Task: estimate the r2SCAN ΔSCF result for a Hf atom (bonded to 5 O at 2.08 to 2.18 Å and 1 W at 3.15 Å; 4.3 Å from the defect's centre; 3.0 Å into the monoclinic HfO2(010) from the electrode's outer plane) at N on O's site (1.5 Å outside the electrode's outer plane) in a stack of m-HfO₂(010) sandwiched by W(110) electrodes (remark: atoms' shifts narrowly missed their lab check; one small model of the interface; atoms move off their sites; without the defect, a final state screened by an electron from the metal, up to 1 eV under the poorly screened one; a final state screened by an electron from the metal, up to 1 eV under the poorly screened one; the frozen core made Hf's shifts 21% too large in test molecules).
Answer: ΔE_B(Hf 4f) relative to the same atom in the defect-free system -0.16 eV

Task: estimate the binary-encounter-Bethe (BEB) theory on G0W0 levels//ωB97X-D3(BJ) result for gaseous SnCl3(O2CH) (name: trichloro(formato)tin) (remark: this method missed its lab check).
Answer: maximum total ionisation cross section by electron impact 17.7 Å²